Computed values

1. tetragonal Ag5SF4 (I4/m), (100) surface, t_film = 7.8 Å: HSE06 density of states within about 0.2 eV of the Fermi level 0.236 states/eV per atom
2. trigonal SbSeCl (P3m1), two-dimensional structure, 3-layer: r2SCAN (remark: doubtful: the gap is so narrow that the bands may be crossed or inverted) calculated smallest direct gap 0.295 eV
3. cubic Ba4As (barium arsenide) (Pm-3m): rev-vdW-DF2 Poisson's ratio (Hill average) 0.304
4. orthorhombic IGZO (Cmcm), Mg_In defect, 1 of 4 replaced: r2SCAN+D3(BJ)-ATM (remark: doubtful) net spin moment of the cell 0.347 μB, largest spin moment on one atom 0.180 μB
5. monoclinic Ba3LiZn2Cd3Ga6 (C2): r2SCAN+D4 (remark: doubtful: it includes the strain energy of another functional's geometry) energy of mixing from BaZnCdGa2 and BaLiCdGa2 in the Imm2 structure 0.175 meV/atom
6. In2Al4P5Sb (P3m1), neutral Cu interstitial, 36-atom cell: r2SCAN largest shift of a host atom 0.153 Å
7. trigonal ordered Ga0.5Al0.5BN2 (P3m1): r2SCAN+D3(BJ) formation energy -0.9 eV per atom
8. MgTa2Se3S (Pmn21): r2SCAN mean distance from Se to its 4 nearest neighbours 2.629 Å
9. hexagonal Y3PtZn3Si2 (yttrium platinum zinc silicide) (P-62m), (10-10) surface, t_film = 5.9 Å: r2SCAN work function 3.1 eV
10. Mg2Zn6S7Se (P3m1), B substituting for Zn (site 3 of 6), 1 in 18: HSE06 calculated widest gap near the Fermi level 3.089 eV, calculated gap between filled and empty levels 0.000 eV
11. monoclinic BaSrPt2Al3 intermetallic (Cm): PET-MAD-S 1.6 (machine-learned potential) shear modulus (Hill average) 35.09 GPa, Young's modulus (Hill average) 89.01 GPa, highest zone-centre vibration of the computed cell 333.0 cm⁻¹, energy of mixing from Sr2Pt2Al3 and Ba2Pt2Al3 in the C2/m structure 13.77 meV/atom, Poisson's ratio (Hill average) 0.268, longitudinal speed of sound in a polycrystal 3.950 km/s
12. trigonal GeBi4Se7 (P-3m1), Zn_Bi defect (site 2 of 2), 1 of 12 replaced: HSE06 calculated widest gap near the Fermi level 0.711 eV, calculated gap between filled and empty levels 0.000 eV
13. Al4As3Sb (Cm), Cd substituting for Al (site 3 of 6), 1 in 24: vdW-DF2 (remark: doubtful: it includes the strain energy of another functional's geometry) substitution energy 1.3 eV
14. monoclinic ScBiSb2Te6 (Cm), V_Sb (q = 0) defect (site 1 of 2), supercell size: 30 atoms, reference: pure elements: rev-vdW-DF2 (remark: doubtful: it includes the strain energy of another functional's geometry) formation energy 1.9 eV
15. monoclinic ZrVO4 (zirconium vanadium oxide) (P2/c), Vac_O (q = 0) defect (3-fold site), 24-atom supercell: r2SCAN+D3(BJ)-ATM net spin moment of the cell 6 μB, largest spin moment on one atom 1.561 μB
16. Sr2Zn3O5 (strontium zinc oxide), (010)-cut slab, approximately 8 Å thick, indexed in the ordered unit cell, with Mg on the outermost Zn sites: vdW-DF-cx electron affinity 2.1 eV
17. TlSe-type KInS2 (I4/mcm): PBEsol+D3 mean electron effective mass 0.26 electron masses
18. rhombohedral ordered Cd0.25Zn0.75Se0.5Te0.5 (R3m), (11-20) surface, t_film = 10.5 Å: r2SCAN+D4 surface energy 0.4 J/m²
19. orthorhombic GaAlBAs3 (Imm2), V_As (q = 0) defect (next to 2 Al and 2 Ga), 54-atom supercell: PBEsol calculated gap between filled and empty levels 0.000 eV
20. orthorhombic ordered Hg0.6Zn0.4Te (Imm2): r2SCAN formation energy -0.3 eV per atom
21. hexagonal Sc3Pt2Ag3 intermetallic (P-62m): r2SCAN+SOC (remark: doubtful: it includes the strain energy of another functional's geometry) formation energy -0.7 eV per atom
22. FePdNi4 (C2/m): MACE-MPA-0 (machine-learned potential) formation energy 0.0 eV per atom
23. InAl7As8 (R3m): r2SCAN lattice constant a 4.050 Å, lattice constant c 79.48 Å
24. Au2Ag5Zn4 (C2/m), Ni substituting for Zn (next to 7 Ag, 2 Au and 3 Zn), 1 in 12: PBEsol density of states within about 0.4 eV of the Fermi level 0.294 states/eV per atom